formula; case; theory; remark; electrode/dielectric interfacial bond density, N (electrode) to Zr (oxide) [per nm²]; mean electrode-to-oxide N-Zr bond length [Å]; electrode/dielectric interfacial bond density, Ti (electrode) to O (oxide) [per nm²]; mean electrode-to-oxide Ti-O bond length [Å]
stack of monoclinic ZrO2(010) between TiN(001) electrodes; int. 1; r2SCAN; one small model of the interface; 6.5; 2.34; 11.1; 2.15